DFT results

With r2SCAN meta-GGA, we obtain for SnSi2 (No. 53) (uniaxially strained by +2% along [010]) a volume of 24 Å³ per atom. With MACE-MPA-0 (machine-learned potential), we obtain for NiWSb2 (No. 194) a bulk modulus of 118 GPa. With rev-vdW-DF2, we obtain for TiMo2TaTe8 (No. 25) a density of states within about 0.4 eV of the Fermi level of 0.688 states/eV per atom. Calculations on Ni2AgCuIn2 (No. 187) with DFT (PBEsol) yield an energy of formation of 0.1 eV per atom.